Calculations on rock salt CaTe [Fm-3m] with G0W0@r2SCAN yield a calculated difference between the direct and fundamental G0W0 band gaps without excitonic effects of 1.16 eV.
Calculations on As1 Be1 Li1 O4 [R3] with r2SCAN yield a shear modulus of 51 GPa and an elastic modulus (E) of 132 GPa.
Calculations on IrVI6 [P-31m] with r2SCAN+D4 (remark: the magnetic order is undecided) yield a highest magnetic moment on any atom of 1.93 μB, a net magnetization of 0.00 T and an energy of the lowest non-ferromagnetic order relative to the ferromagnetic state of -1 meV per magnetic atom.
Calculations on a (010)-oriented Cu1 K1 Se2 surface [Pmmm] with r2SCAN+rVV10 yield a work function Φ of 1.98 eV.